Simulation summary

Task: estimate the r2SCAN+rVV10 result for an unsupported (001) nanosheet comprising 6 cationic layers of m-Hf0.5Zr0.5O2 (P21/c) (Hf–Zr plane-alternated film, 2×1 periodicity, bare, 1 Ca_Hf and 1 V_O per cell of area 53 Å², dopants in the surface cation layer on the lower-vacuum-level side of the undoped film) (remark: not checked against measurements).
Answer: average ECN of Ca 4.0, avg. bond length (Ca) 2.290 Å, mean Ca Bader charge 1.60 e, distance from the O vacancy to the nearest Ca atom 2.88 Å and avg. bond-vector change (far from dopants) 0.02 Å